Formula, Space group, Case, Method, Result
delta-Pd2Al3, -, "Be-on-Pd substitution (Be_Pd), sublattice concentration 1/18", HSE06, substitutional energy 2.35 eV
GeBiTe3, P21/m, "sheet, 1 layer", r2SCAN+rVV10, average nearest-neighbor distance 2.849 Å; distance between the outermost atomic planes 7.620 Å; cell parameter a 4.062 Å; b-axis lattice constant 7.305 Å